Simulation summary

Mo<sub>3</sub>AlGe<sub>3</sub>Si<sub>2</sub> [C2] / r²SCAN / net magnetic moment μ 0.0 μB per atom
Co<sub>5</sub>Be<sub>3</sub>GeSi [P4/nmm] / r²SCAN (remark: the magnetic order is undecided) / net magnetic moment μ 0.0 μB per atom